Calculated properties

Q: What does ωB97X-D3(BJ) give for the gas-phase abstraction MoH2Cp2 + O → MoHCp2 + OH?
A: The activation entropy at 298 K and 1 bar (from separated reactants, triplet path) is -103.8 J/(mol K) and the zero-point contribution to the activation enthalpy (from separated reactants, triplet path) is -2.8 kJ/mol.

Task: estimate the ωB97X-D3(BJ) result for the gas-phase silylation Cu(iPr-amd) + Si2H6 → Cu(SiH3) + SiH3N(C(CH3)(NCH(CH3)2))(CH(CH3)2) (iPr-amd: N,N'-diisopropylacetamidinate).
Answer: activation entropy at 298 K and 1 bar (from separated reactants, singlet path) -189.3 J/(mol K) and zero-point contribution to the activation enthalpy (from separated reactants, singlet path) 9.3 kJ/mol

Task: estimate the ωB97X-D3(BJ) result for the gas-phase abstraction Ir(acac)(cod) + H → Ir(CH3C(O)CHC(CH2)O)(cod) + H2 (acac: acetylacetonate, cod: 1,5-cyclooctadiene).
Answer: activation entropy at 298 K and 1 bar (from separated reactants, doublet path) -94.6 J/(mol K) and zero-point contribution to the activation enthalpy (from separated reactants, doublet path) -6.6 kJ/mol

Q: What does ωB97X-D3(BJ) give for the gas-phase reaction C6H5NH2 + cyclo[CH2SiH2CH2SiH2] → C6H5NHSiH2CH2SiH2CH3 (second reactant: a molecular model of a carbosilane ring of two Si; surface modeled: a low-k organosilicate)?
A: The activation entropy at 298 K and 1 bar (from separated reactants, singlet path) is -173.3 J/(mol K) and the zero-point contribution to the activation enthalpy (from separated reactants, singlet path) is 0.5 kJ/mol.

Q: What does ωB97X-D3(BJ) give for the gas-phase reaction Hf(CH3O)(MeCp)2(CH3) + Si(OH)(NH2)3 → Hf(OSi(NH2)3)(MeCp)2(CH3) + CH3OH (second reactant: a molecular model of a silanol on nitride; surface modeled: silicon nitride)?
A: The activation entropy at 298 K and 1 bar (from separated reactants, singlet path) is -212.7 J/(mol K) and the zero-point contribution to the activation enthalpy (from separated reactants, singlet path) is -1.5 kJ/mol.

Q: What does ωB97X-D3(BJ) give for Rh(CH2CHCH2)3 + SiH4 → Rh(CH2CHCH2)2(SiH3) + CH3CHCH2 (silylation, gas phase)?
A: The activation entropy at 298 K and 1 bar (from separated reactants, singlet path) is -146.7 J/(mol K) and the zero-point contribution to the activation enthalpy (from separated reactants, singlet path) is 5.2 kJ/mol.

Task: estimate the ωB97X-D3(BJ) result for the gas-phase addition MoOF4 + HCl → Mo(OH)ClF4.
Answer: activation entropy at 298 K and 1 bar (from separated reactants, singlet path) -140.4 J/(mol K) and zero-point contribution to the activation enthalpy (from separated reactants, singlet path) 0.1 kJ/mol

Q: What does ωB97X-D3(BJ) give for the gas-phase reaction Ti(N(CH3)2)4 + Si(NH2)4 → Ti(NHSi(NH2)3)(N(CH3)2)3 + HN(CH3)2 (second reactant: a molecular model of an amino group; surface modeled: silicon nitride) (remark: another of the model's groups binds in the highest saddle, which may lie too low)?
A: The activation entropy at 298 K and 1 bar (from separated reactants, singlet path) is -227.9 J/(mol K) and the zero-point contribution to the activation enthalpy (from separated reactants, singlet path) is 3.2 kJ/mol.

Q: What does ωB97X-D3(BJ) give for the gas-phase reaction TiCl4 + Si(CH3)(OSiH3)3 → Ti(CH3)Cl3 + SiCl(OSiH3)3 (second reactant: a molecular model of a methyl; surface modeled: a low-k organosilicate) (remark: another of the model's groups binds in the highest saddle, which may lie too low)?
A: The activation entropy at 298 K and 1 bar (from separated reactants, singlet path) is -219.4 J/(mol K) and the zero-point contribution to the activation enthalpy (from separated reactants, singlet path) is 6.2 kJ/mol.

Q: What does ωB97X-D3(BJ) give for the gas-phase ligand-exchange reaction MoO2Cl2 + SiH2I2 → MoO2ClI + SiH2ClI?
A: The activation entropy at 298 K and 1 bar (from separated reactants, singlet path) is -179.6 J/(mol K) and the zero-point contribution to the activation enthalpy (from separated reactants, singlet path) is 2.9 kJ/mol.

Q: What does ωB97X-D3(BJ) give for the gas-phase reaction Ru(chd)(CO)2 + Si(OH)(NH2)3 → RuH(OSi(NH2)3)(chd)(CO)2 (second reactant: a molecular model of a silanol on nitride; surface modeled: silicon nitride; chd: 1,3-cyclohexadiene)?
A: The activation entropy at 298 K and 1 bar (from separated reactants, singlet path) is -193.9 J/(mol K) and the zero-point contribution to the activation enthalpy (from separated reactants, singlet path) is -7.8 kJ/mol.

Q: What does ωB97X-D3(BJ) give for ZnCl2 + SiH2Cl2 → Zn(SiHCl2)Cl + HCl (silylation, gas phase)?
A: The activation entropy at 298 K and 1 bar (from separated reactants, singlet path) is -127.5 J/(mol K) and the zero-point contribution to the activation enthalpy (from separated reactants, singlet path) is -7.9 kJ/mol.

Task: estimate the ωB97X-D3(BJ) result for the protonolysis reaction WF6 + (CH3)3CNH2 → W((CH3)3CNH)F5 + HF in the gas phase.
Answer: activation entropy at 298 K and 1 bar (from separated reactants, singlet path) -176.4 J/(mol K) and zero-point contribution to the activation enthalpy (from separated reactants, singlet path) 1.3 kJ/mol

Task: estimate the ωB97X-D3(BJ) result for the gas-phase proton-transfer reaction Ga(C2H5)3 + HCl → Ga(C2H5)2Cl + C2H6.
Answer: activation entropy at 298 K and 1 bar (from separated reactants, singlet path) -144.1 J/(mol K) and zero-point contribution to the activation enthalpy (from separated reactants, singlet path) 3.2 kJ/mol

Task: estimate the ωB97X-D3(BJ) result for the gas-phase abstraction Ru(EtCp)(dmpd) + CH3 → Ru(cyclo[C(CH2CH2)CHCHCHCH])(dmpd) + CH4 (dmpd: 2,4-dimethylpentadienyl).
Answer: activation entropy at 298 K and 1 bar (from separated reactants, doublet path) -145.2 J/(mol K) and zero-point contribution to the activation enthalpy (from separated reactants, doublet path) -3.1 kJ/mol

Q: What does ωB97X-D3(BJ) give for the addition channel of the gas-phase OsO4 + Si2H6 reaction leading to OsO2(SiH3O)2?
A: The activation entropy at 298 K and 1 bar (from separated reactants, singlet path) is -156.4 J/(mol K) and the zero-point contribution to the activation enthalpy (from separated reactants, singlet path) is 6.4 kJ/mol.